Q: What does r2SCAN on r2SCAN+rVV10 geometries give for the adsorbed product of the step N-H* + W(NtBu)2(NMe2)2 → N-W(NtBu)2(NMe2)* + HNMe2 on (0001) surface of β-Si3N4 with NH2 and NH coverages of 6.0 and 6.0 nm⁻² (adsorbate coverage of 0.67 per nm²) (remark: the product may have lower forms)?
A: The adsorbate-induced vacuum level shift relative to the adsorbate-free surface is 0.08 eV.